{"formula": "Fe3Ni7", "sg": "C2/m", "case": "(100) surface, 12.4 Å film", "xc": "DFT-PBEsol", "magnetic moment per atom [μB/atom]": 1.32}
{"formula": "CoSb2O6", "sg": "P-31m", "case": "(11-20) surface, 10.4 Å film", "xc": "HLE16", "remark": "not the ground state", "magnetic moment per atom [μB/atom]": 0.33}
{"formula": "CeAu4ZnGa", "sg": "I-4m2", "xc": "HISS", "magnetic moment per atom [μB/atom]": 0.15}
{"formula": "tetragonal Fe₅GaAl₄", "sg": "P4/mmm", "xc": "DFT-PBEsol", "remark": "doubtful", "magnetic moment per atom [μB/atom]": 0.36}
{"formula": "Fe₃Pt₂", "case": "(001) surface slab, slab thickness ca. 9 Å, Miller indices {100} referred to the underlying cubic lattice", "xc": "DFT-r2SCAN", "magnetic moment per atom [μB/atom]": 2.00}
{"formula": "Co2PtPd", "sg": "P4/nmm", "xc": "GAM", "magnetic moment per atom [μB/atom]": 1.16}
{"formula": "Fe3Pt4Ni2", "sg": "C2/m", "case": "(100) surface, 7.8 Å film", "xc": "DFT-r2SCAN", "magnetic moment per atom [μB/atom]": 1.45}
{"formula": "GdCu", "case": "(110) surface slab, slab thickness of about 12 Å", "xc": "DFT-PBEsol", "magnetic moment per atom [μB/atom]": 3.58}
{"formula": "tetragonal MgMnAu₂", "sg": "P4/mmm", "xc": "DFT-r2SCAN", "magnetic moment per atom [μB/atom]": 1.10}
{"formula": "tetragonal FeNiZn₂(110) surface", "sg": "P4/mmm", "case": "film 7.4 angstroms in thickness", "xc": "r²SCAN+rVV10", "magnetic moment per atom [μB/atom]": 0.63}
{"formula": "Mn2ZrGe2", "case": "(100) film, about 8 Å thick (on the ordered crystal's own axes), with Fe for the outermost Mn", "xc": "DFT-PBEsol", "magnetic moment per atom [μB/atom]": 0.66}
{"formula": "triclinic FeCo₄Ni₇(001) surface", "sg": "P1̄", "case": "film 12.0 angstroms in thickness", "xc": "HSE03", "magnetic moment per atom [μB/atom]": 1.42}
{"formula": "rhombohedral Li₂MgCoF₆", "sg": "R3", "xc": "rVV10+U", "magnetic moment per atom [μB/atom]": 0.30}
{"formula": "rhombohedral AuCoO₂(112̄0) surface", "sg": "R3̄m", "case": "film 4.3 angstroms in thickness", "xc": "DFT-HSE06", "magnetic moment per atom [μB/atom]": 0.67}
{"formula": "monoclinic TiVO₄(001) surface", "sg": "C2/m", "case": "film 6.2 angstroms in thickness", "xc": "DFT-r2SCAN", "magnetic moment per atom [μB/atom]": 0.17}
{"formula": "monoclinic CsK₃NiO₄", "sg": "Cm", "xc": "optPBE-vdW", "magnetic moment per atom [μB/atom]": 0.22}
{"formula": "monoclinic Hf₂CoNi₆(001) surface", "sg": "C2/m", "case": "film 5.9 angstroms in thickness", "xc": "DFT-PBEsol", "magnetic moment per atom [μB/atom]": 0.18}
{"formula": "tetragonal CaRhCoP₂", "sg": "I4̄m2", "xc": "DFT-r2SCAN", "magnetic moment per atom [μB/atom]": 0.21}
{"formula": "monoclinic FeCo₄Ni₈(110) surface", "sg": "C2/m", "case": "film 9.5 angstroms in thickness", "xc": "DFT-HSE06", "remark": "doubtful: the cells may be in different spin or electronic states, so their differences needn't come from the stated change", "magnetic moment per atom [μB/atom]": 1.36}
{"formula": "orthorhombic Ni₅Sn(100) surface", "sg": "Cmmm", "case": "film 7.3 angstroms in thickness", "xc": "BEEF-vdW", "magnetic moment per atom [μB/atom]": 0.16}
{"formula": "beta-Ni₂P₂O₇", "xc": "DFT-HSE06", "remark": "not the ground state", "magnetic moment per atom [μB/atom]": 0.36}
{"formula": "triclinic IrAu₅", "sg": "P1̄", "xc": "DFT-r2SCAN", "magnetic moment per atom [μB/atom]": 0.10}
{"formula": "orthorhombic In₂MnTeO₈", "sg": "Cmmm", "xc": "LDA+U", "magnetic moment per atom [μB/atom]": 0.25}
{"formula": "UNi2P2", "sg": "I4/mmm", "case": "(100) surface, 3.7 Å film", "xc": "PBEsol+SOC", "magnetic moment per atom [μB/atom]": 0.46}